{"compound": "Pb₂Mg₂SSe₃", "space_group": "P4mm", "method": "GLLB-SC", "conduction-band effective mass [m0]": 0.43}
{"compound": "cesium magnesium tin sulfide Cs₂MgSnS₄", "space_group": "I-42m", "method": "r2SCAN-L", "conduction-band effective mass [m0]": 0.50}
{"compound": "AgInSe2", "space_group": "P42/m", "system": "+1% uniaxial strain along [100], other dimensions held", "method": "HSE", "conduction-band effective mass [m0]": 0.43}
{"compound": "rock-salt CaO", "space_group": "Fm-3m", "system": "-1.2% biaxial strain in the (110) plane", "lab value": "unstrained CaO (phase not stated): electron mass = 0.5 m_e (700 K, Hall mobility)", "method": "HLE17", "remark": "doubtful", "conduction-band effective mass [m0]": 0.67}
{"compound": "Ba₂H₃Br", "space_group": "P-3m1", "method": "vdW-DF3-opt1", "conduction-band effective mass [m0]": 0.53}
{"compound": "barium dititanate", "space_group": "Pnma", "method": "GGA-PBEsol", "conduction-band effective mass [m0]": 1.81}
{"compound": "C₆H₈As₂", "space_group": "P2₁/c", "system": "pressure: 4 GPa", "method": "HSE06+D3(BJ)", "conduction-band effective mass [m0]": 0.46}
{"compound": "barium bismuth sulfide Ba₄Bi₂S", "space_group": "I4/mmm", "method": "GGA-PBEsol", "remark": "doubtful: two programs disagree under PBEsol", "conduction-band effective mass [m0]": 0.09}
{"compound": "tungsten molybdenum oxide W₃MoO₁₂", "space_group": "Pmm2", "system": "ε_biax = -1% in the (010) plane", "method": "GGA-PBEsol", "remark": "doubtful", "conduction-band effective mass [m0]": 0.23}
{"compound": "Ca3TeO6", "space_group": "R-3", "method": "HSE", "conduction-band effective mass [m0]": 0.48}
{"compound": "CaMgOS", "space_group": "P6₃mc", "method": "GGA-PBEsol", "conduction-band effective mass [m0]": 0.33}
{"compound": "C₇H₁₁NO₅", "space_group": "P-1", "system": "under uniaxial strain of +1% in the [010] direction", "method": "HSE06+D3(BJ)", "remark": "doubtful", "conduction-band effective mass [m0]": 6.13}